DFT results

Task: estimate the r2SCAN+U result for ScNiF6 in R-3, #148.
Answer: VB1–VB2 splitting in the spin channel of the VBM 0.04 eV